First-principles data

When a vacancy of Si in diamond cubic Si (Fd-3m) (charge +1, spin 1/2, about D2d symmetry, nucleus: Si with 3 Si at 2.34 to 2.40 Å, with the most spin, mean of 4 alike) is calculated with PBEsol on HSE06 geometries (remark: the ground state is unsure; may not be the lowest state of this charge; not fully relaxed; not the lowest state that a search found), the Voronoi atomic spin population ρ is 0.125 electrons.